When PtAg2Au in R-3m is calculated with r²SCAN, the bulk modulus B0 is 154 GPa.
When NaSi2N3 in Cmc21 is calculated with GW (G₀W₀@r2SCAN), the calculated VBM–CBM gap is 6.6 eV.
We ran r²SCAN on LiAgPu2Se4 in P2/m and found that its electron effective mass is 11.00 m_0.
We ran r²SCAN on BaY4Au5 in P4/mmm and found that its 11 component of the elastic stiffness tensor in Voigt notation is 112 GPa, its 12 component of the elastic stiffness tensor in Voigt notation is 60.7 GPa, its 13 component of the elastic stiffness tensor in Voigt notation is 59.7 GPa, its 33 component of the elastic stiffness tensor in Voigt notation is 122 GPa, its 44 component of the elastic stiffness tensor in Voigt notation is 25.2 GPa and its 66 component of the elastic stiffness tensor in Voigt notation is 35.0 GPa.
When LaTi6O12 in Cm is calculated with r2SCAN+U, the average net Bader charge per La atom is 2.26 e, the average net Bader charge per Ti atom is 2.22 e and the average net Bader charge per O atom is -1.30 e.
When AgBIF4 in C2/m is calculated with r2SCAN+rVV10, the formation energy from the elements is -2.1 eV atom⁻¹.
When CaAgPO4 in Cmcm is calculated with HSE, the calculated direct gap Eg^dir is 4.76 eV and the calculated electronic band gap Eg with SOC included is 3.76 eV.
We ran r²SCAN on NiRh4Pt4 in I4/mmm and found that its formation energy from the elements is 0.0 eV atom⁻¹.